Computed values

Sn5AlCa [P-3m1] was studied in r²SCAN, where its formation energy per atom equals -0.21 eV per atom.
Within r²SCAN, W3Ti [Immm] is found to have a bulk modulus of 256 GPa.
B-site ordered inverse spinel diiron nickel tetraoxide [P4122] was studied in r2SCAN+U, where its bulk modulus equals 198 GPa. In experiments on NiFe2O4 (Fd-3m), the bulk modulus is 198.2 GPa.
CuNa2O2 [C2/m] was studied in r2SCAN+U, where its max. atomic moment equals 0.62 μ_B, its μ_0M_s equals 0.00 T and its energetic preference for ferromagnetism over the lowest-lying alternative ordering equals -9.8 meV per magnetic atom.